Computed values

PET-OMAD-S (machine-learned potential) gives HfNbRh6 (P4/mmm) a ΔH_mix relative to NbRh3 (Pm-3m) and HfRh3 (Pm-3m) of -10.03 meV per atom.